Calculated properties

r²SCAN on HSE06 geometries gives a F–Al defect pair (F(N)–Al(Ga)) in hexagonal GaN (charge +1, spin 1/2, about Cs symmetry, nucleus: Ga with 3 N at 1.89 to 1.91 Å, 3.4 Å from the atom with the most spin, mean of 2 alike) (remark: this charge is never the stable one; the isotropic part lacks core polarization; in a test radical the isotropic part was over 25% off the all-electron value) a ⁶⁹Ga isotropic hyperfine coupling of 123 MHz and a b(⁶⁹Ga) (axial hf term, A∥ = a + 2b) of 13.2 MHz.